Simulation summary

a mean-field microkinetic model on optB88-vdW//rev-vdW-DF2 (worse than guessing on published processes) predicts that thermal ALD of TiN on N/Ti-terminated TiN(100) from TiF4, then (CH3)2NNH2 (doses: 10 Pa for 2 s then 100 Pa for 10 s, with 5 s purges) (remark: this model missed its lab check; the model lacks some of a nitride's states, so a lack of growth may be false; no growth of TiN; that may be false, as this functional puts deposition too far uphill) has a net growth per cycle of nitrogen at a deposition temperature of 400 °C of 0.00 atoms/nm² and a net growth per cycle of titanium at a deposition temperature of 400 °C of 0.00 atoms/nm².